{"compound": "reaction AlH(CH3)2* → Al(CH3)2* + H* on Al-terminated γ-TiAl(110) precovered with 17.5 Al per nm²", "system": "1.37 nm² cell", "method": "harmonic transition-state theory on RPBE//rev-vdW-DF2", "remark": "an adsorbed state may be short-lived", "log10 of the forward rate constant in s⁻¹ (200 °C)": 8.7, "log10 of the forward rate constant in s⁻¹ (300 °C)": 9.6, "log10 of the forward rate constant in s⁻¹ (400 °C)": 10.3, "log10 of the backward rate constant in s⁻¹ (300 °C, per site at unit coverages)": 11.5}
{"compound": "surface reaction NH3(ads) + Cl(ads) → NH2(ads) + HCl(ads) on Ru(0001) bearing 5.9 preadsorbed Cl per nm²", "system": "1.02 nm² cell", "method": "harmonic transition-state theory on r2SCAN+rVV10//rev-vdW-DF2", "remark": "the same calculation in rev-vdW-DF2 missed its lab check on clean surfaces' barriers", "log10 of the forward rate constant in s⁻¹ (200 °C, per site at unit coverages)": -7.8, "log10 of the forward rate constant in s⁻¹ (300 °C, per site at unit coverages)": -4.3, "log10 of the forward rate constant in s⁻¹ (400 °C, per site at unit coverages)": -1.9, "log10 of the backward rate constant in s⁻¹ (300 °C, per site at unit coverages)": 8.4}
{"compound": "the reaction Si3H8* → SiH3SiH2* + SiH3* on Si-terminated CoSi2(111) precovered with 0.7 iPr-dad per nm²", "system": "1.49 nm² cell, iPr-dad: 1,4-diisopropyl-1,4-diazabutadiene", "method": "harmonic transition-state theory on optB88-vdW//rev-vdW-DF2", "remark": "the same calculation in rev-vdW-DF2 missed its lab check on clean surfaces' barriers", "log10 of the forward rate constant in s⁻¹ (200 °C)": 2.0, "log10 of the forward rate constant in s⁻¹ (300 °C)": 3.7, "log10 of the forward rate constant in s⁻¹ (400 °C)": 4.9, "log10 of the backward rate constant in s⁻¹ (300 °C, per site at unit coverages)": -6.8, "log10 of the reaction probability per collision from the gas (300 °C, if the layer doesn't block it)": -6.0}
{"compound": "surface reaction MoOCl4_ads → MoCl4_ads + O_ads on Mo(110) with 5.3 × 10¹⁴ cm⁻² of preadsorbed CO", "system": "1.12 nm² cell", "method": "harmonic transition-state theory on r2SCAN+rVV10//rev-vdW-DF2", "remark": "the same calculation in rev-vdW-DF2 missed its lab check on clean surfaces' barriers; a pose with a barely broken bond is lower; an adsorbed state may be short-lived; it may split as it lands; the saddle has no imaginary mode on a rigid slab; the layer rearranges into a higher form than its reference, and a lower one may exist; may be too fast, as any rise to the separated fragments isn't counted; further bonds break past the saddle", "log10 of the forward rate constant in s⁻¹ (200 °C)": 12.0, "log10 of the forward rate constant in s⁻¹ (300 °C)": 12.0, "log10 of the forward rate constant in s⁻¹ (400 °C)": 12.1}
{"compound": "the reaction H2O* → OH* + H* on Al/Rh-terminated RhAl(110) precovered with 3.0 AlCl per nm²", "system": "1.01 nm² cell", "method": "harmonic transition-state theory on rev-vdW-DF2", "remark": "this method missed its lab check on clean surfaces' barriers; the search may have missed a lower arrangement of the layer", "log10 of the forward rate constant in s⁻¹ (200 °C)": 7.1, "log10 of the forward rate constant in s⁻¹ (300 °C)": 8.1, "log10 of the forward rate constant in s⁻¹ (400 °C)": 8.8, "log10 of the backward rate constant in s⁻¹ (300 °C, per site at unit coverages)": 3.7}
{"compound": "SiHCl3* ⟶ SiCl3* + H* on a 5.1 nm⁻² F-precovered, Si-terminated IrSi(011) surface (b < a < c)", "system": "1.57 nm² cell", "method": "harmonic transition-state theory on r2SCAN+rVV10//rev-vdW-DF2", "remark": "the same calculation in rev-vdW-DF2 missed its lab check on clean surfaces' barriers; may be too fast, as any rise to the separated fragments isn't counted", "log10 of the forward rate constant in s⁻¹ (200 °C)": 8.5, "log10 of the forward rate constant in s⁻¹ (300 °C)": 9.1, "log10 of the forward rate constant in s⁻¹ (400 °C)": 9.6}
{"compound": "reaction Zr(CH3NCH2)* → Zr* + CH3NCH2* on Al-terminated D023-ZrAl3(110)", "method": "harmonic transition-state theory on RPBE//rev-vdW-DF2", "log10 of the forward rate constant in s⁻¹ (200 °C)": 0.9, "log10 of the forward rate constant in s⁻¹ (300 °C)": 3.0, "log10 of the forward rate constant in s⁻¹ (400 °C)": 4.4, "log10 of the backward rate constant in s⁻¹ (300 °C, per site at unit coverages)": 10.7}
{"compound": "the reaction SiI3OCH3* → CH3O* + SiI3* on Si-terminated ZrSi2(021) (axes c < a < b)", "method": "harmonic transition-state theory on r2SCAN+rVV10//rev-vdW-DF2", "remark": "the same calculation in rev-vdW-DF2 missed its lab check on barriers; the path may rise further; only an estimate, as no saddle converged; further bonds break past the saddle", "log10 of the forward rate constant in s⁻¹ (200 °C)": 9.9, "log10 of the forward rate constant in s⁻¹ (300 °C)": 10.2, "log10 of the forward rate constant in s⁻¹ (400 °C)": 10.5, "log10 of the backward rate constant in s⁻¹ (300 °C, per site at unit coverages)": -3.5, "log10 of the reaction probability per collision from the gas (300 °C)": -1.1}
{"compound": "reaction Rh(EtCp)(chd)* → Rh(chd)* + (EtCp)* on Rh(111) precovered with 5.7 NH per nm²", "system": "1.57 nm² cell, chd: 1,3-cyclohexadiene", "method": "harmonic transition-state theory on RPBE//rev-vdW-DF2", "remark": "DFT didn't follow the whole path; may be too fast, as any rise to the separated fragments isn't counted; the reactant is unbound in this method, so this means little", "log10 of the forward rate constant in s⁻¹ (200 °C)": -15.2, "log10 of the forward rate constant in s⁻¹ (300 °C)": -10.3, "log10 of the forward rate constant in s⁻¹ (400 °C)": -6.8}
{"compound": "MoO2Cl2 + SiI3 → MoO2Cl + SiClI3 reaction with all species adsorbed on Si-terminated Mo5Si3(110)", "method": "harmonic transition-state theory on optB88-vdW//rev-vdW-DF2", "remark": "the same calculation in rev-vdW-DF2 missed its lab check on barriers; close to its periodic image, so may depend on the cell's size; the barrier may be far too high, as the top wasn't joined to the reactant; no saddle, as the path falls straight to the products", "log10 of the forward rate constant in s⁻¹ (200 °C, per site at unit coverages)": 10.6, "log10 of the forward rate constant in s⁻¹ (300 °C, per site at unit coverages)": 11.2, "log10 of the forward rate constant in s⁻¹ (400 °C, per site at unit coverages)": 11.7, "log10 of the backward rate constant in s⁻¹ (300 °C, per site at unit coverages)": 6.6}
{"compound": "splitting of an acac ligand from adsorbed Cu(acac)2, giving adsorbed Cu(acac) and co-adsorbed acac, on the Al-terminated (001) surface of θ-CuAl2 precovered with 2.7 CH3CH(CH2)CH3 per square nanometre", "system": "1.83 nm² cell, acac: acetylacetonate", "method": "harmonic transition-state theory on RPBE//rev-vdW-DF2", "remark": "the surface itself rearranges; the layer rearranges into a higher form than its reference, and a lower one may exist; it may split as it lands; the search may have missed a lower arrangement of the layer; may be too fast, as any rise to the separated fragments isn't counted", "log10 of the forward rate constant in s⁻¹ (200 °C)": 10.4, "log10 of the forward rate constant in s⁻¹ (300 °C)": 10.9, "log10 of the forward rate constant in s⁻¹ (400 °C)": 11.1}
{"compound": "Langmuir–Hinshelwood step Ni(tmeda)(CH3)Cl* + H* → Ni(tmeda)Cl* + CH4* on Ni(111)", "system": "tmeda: tetramethylethylenediamine", "method": "harmonic transition-state theory on rev-vdW-DF2", "remark": "this method missed its lab check on barriers; only an estimate, as no saddle converged; further bonds break past the saddle", "log10 of the forward rate constant in s⁻¹ (200 °C, per site at unit coverages)": 6.6, "log10 of the forward rate constant in s⁻¹ (300 °C, per site at unit coverages)": 7.8, "log10 of the forward rate constant in s⁻¹ (400 °C, per site at unit coverages)": 8.6, "log10 of the backward rate constant in s⁻¹ (300 °C, per site at unit coverages)": -1.6}
{"compound": "SiClN(C(CH3)(NCH3))(CH3)* → SiN(C(CH3)(NCH3))(CH3)* + Cl* step on NiSi(010) (Ni/Si termination, axes b < a < c)", "method": "harmonic transition-state theory on RPBE//rev-vdW-DF2", "log10 of the forward rate constant in s⁻¹ (200 °C)": 10.5, "log10 of the forward rate constant in s⁻¹ (300 °C)": 11.0, "log10 of the forward rate constant in s⁻¹ (400 °C)": 11.4, "log10 of the backward rate constant in s⁻¹ (300 °C, per site at unit coverages)": 6.1}
{"compound": "decomposition of surface-bound HCOOH to surface-bound HCOO and H on Ir(111) with 7.8 coadsorbed Cl atoms per nm²", "system": "1.03 nm² cell", "method": "harmonic transition-state theory on r2SCAN+rVV10//rev-vdW-DF2", "remark": "the same calculation in rev-vdW-DF2 missed its lab check on clean surfaces' barriers; the search may have missed a lower arrangement of the layer", "log10 of the forward rate constant in s⁻¹ (200 °C)": 2.3, "log10 of the forward rate constant in s⁻¹ (300 °C)": 3.8, "log10 of the forward rate constant in s⁻¹ (400 °C)": 4.8, "log10 of the backward rate constant in s⁻¹ (300 °C, per site at unit coverages)": 6.0, "log10 of the reaction probability per collision from the gas (300 °C, if the layer doesn't block it)": -9.0}
{"compound": "cleavage of SiH4* into SiH3* and H* on CoSi(100) with Co/Si termination and 1.9 preadsorbed Cp per nm²", "system": "1.56 nm² cell", "method": "harmonic transition-state theory on r2SCAN+rVV10//rev-vdW-DF2", "remark": "the same calculation in rev-vdW-DF2 missed its lab check on clean surfaces' barriers; the slab's lower magnetic state isn't used", "log10 of the forward rate constant in s⁻¹ (200 °C)": 11.9, "log10 of the forward rate constant in s⁻¹ (300 °C)": 12.2, "log10 of the forward rate constant in s⁻¹ (400 °C)": 12.4, "log10 of the backward rate constant in s⁻¹ (300 °C, per site at unit coverages)": 8.0, "log10 of the reaction probability per collision from the gas (300 °C, if the layer doesn't block it)": 0.0}
{"compound": "dissociation of adsorbed CH4 into CH3* and H* on Al-terminated NiAl(100)", "method": "harmonic transition-state theory on r2SCAN+rVV10//rev-vdW-DF2", "remark": "the same calculation in rev-vdW-DF2 missed its lab check on barriers", "log10 of the forward rate constant in s⁻¹ (200 °C)": 1.5, "log10 of the forward rate constant in s⁻¹ (300 °C)": 2.9, "log10 of the forward rate constant in s⁻¹ (400 °C)": 3.9, "log10 of the backward rate constant in s⁻¹ (300 °C, per site at unit coverages)": -2.4, "log10 of the reaction probability per collision from the gas (300 °C)": -8.6}